Within HSE06-D3(BJ)//r2SCAN+rVV10 with a CCSD(T) cluster correction, the etch step (*Si)SiF3 + HF(g) + NH3(g) → *SiH + NH3(g) + SiF4(g) (HF breaking the last Si-Si back bond, with NH3 as the proton's relay; once the site has reacted with 2 HF) on H-covered Si(110) with one adatom bound to each topmost Si (simulation box with 1.25 nm² in-plane area) (remark: r2SCAN+rVV10 missed its lab check on barriers) is found to have an activation barrier (from an intermediate) of 0.42 eV, an E(TS) − E(separated reactants) of -0.17 eV and a ΔE$_{overall}$ (maximum of later-state minus earlier-state energy, incl. desorption) of 0.61 eV. tetragonal HfO$_2$:Si (P42/nmc, Si at 9.38% of cations) (no applied stress, one SQS realization with cell contents Hf$_{29}$Si$_3$O$_{64}$) was studied in r2SCAN meta-GGA (remark: not checked against measurements; the tetragonal cell is distorted, and is tetragonal only on average), where its ⟨ε$_∞$⟩ equals 4.57. Within HSE06 hybrid DFT, K in an interstitial position (K$_{\mathrm{i}}$) in corundum (Al$_2$O$_3$) is found to have a nearest-neighbour K–O distance, charge state +1 of 2.17 Å and a nearest-neighbour K–O distance, charge state 0 of 2.22 Å. Within DFT (PBEsol), a single Sb adatom on α-cristobalite SiO2(101) with 4.9 F per nm² (no chemical reaction with the support) (remark: the same calculation in r2SCAN+rVV10 missed its lab check) is found to have an adatom adsorption energy vs. free atom, sign chosen so that positive means bound of 0.03 eV.